{"formula": "AgAsS₂", "sg": "P2₁/c", "xc": "r²SCAN+rVV10", "V_zz(As) [×10²¹ V/m²]": -18.8, "electric field gradient asymmetry η at the arsenic nucleus": 0.38, "absolute value of eQV_zz/h at the arsenic nucleus [MHz]": 141, "maximum arsenic nuclear quadrupole resonance (NQR) frequency [MHz]": 72.3}